Si(110) with adsorbed H covering the rest of the surface, band of the P-H stretch of PH2 bonded to Si (2 modes per cell) at the reacting site after the step PH3(g) → PH2* + H* (at two bonded surface atoms (bare Si and bare Si)), supercell cross-section 1.3 nm²
functional: rev-vdW-DF2
remark: not checked against measurements; the product may have lower forms
IR intensity per cell with the field normal to the surface: 0.4 km/mol

β-Si3N4(0001) surface terminated with 6.0 NH2 and 6.0 NH per nm², band of the rock of NH2 bonded to Si (one mode per cell) at the reacting site after the step N-H* + SiMe2(NMe2)2 → N-SiMe(NMe2)2* + CH4, supercell cross-section 1.5 nm²
functional: PBEsol
remark: not checked against measurements; the product may have lower forms; rough, from few k-points
IR intensity per cell summed over both in-plane directions: 94 km/mol

a-SiO2 with 4.1 surface OH sites per nm², band of the antisymmetric C-H stretch of CH3 bonded to N (the lower in wavenumber of 2 such; one mode per cell) at the reacting site after the step O-H* + SiMe2(NMe2)2 → O-SiMe(NMe2)2* + CH4, supercell cross-section 1.5 nm²
functional: rev-vdW-DF2
remark: not checked against measurements; one small patch, and a learned potential made the glass; the product may have lower forms
IR intensity per cell with the field normal to the surface: 0.8 km/mol

hydroxylated (-111) face of monoclinic-phase HfO2 with singly coordinated OH at 2.3 nm⁻² and bridging OH at 2.3 nm⁻², band of the bend of OH bonded to two Hf (the 3rd highest in wavenumber of 4 such; one mode per cell) at the reacting site before the step (O)2HfCl2* + H2O → (O)2HfCl(OH)* + HCl (earlier: HfCl4 binds at O-H and loses Cl as HCl, then the grafted group loses Cl as HCl to another O-H), supercell cross-section 1.3 nm²
functional: r²SCAN+rVV10
remark: not checked against measurements
IR intensity per cell with the field normal to the surface: 21 km/mol